DFT results

V<sub>3</sub>Mn<sub>4</sub>Al [Pmmm]
functional: DFT-r2SCAN
imaginary dielectric function ε<sub>2</sub> (interband only) at 3 eV: 20
imaginary dielectric function ε<sub>2</sub> (interband only) at 5 eV: 9.6

AgSbTe2 [R-3m]
functional: r2SCAN+rVV10
imaginary dielectric function ε<sub>2</sub> (interband only) at 0.5 eV: 0.02
imaginary dielectric function ε<sub>2</sub> (interband only) at 0.75 eV: 1.3
imaginary dielectric function ε<sub>2</sub> (interband only) at 1 eV: 14
imaginary dielectric function ε<sub>2</sub> (interband only) at 1.25 eV: 41
imaginary dielectric function ε<sub>2</sub> (interband only) at 1.5 eV: 58
imaginary dielectric function ε<sub>2</sub> (interband only) at 2 eV: 78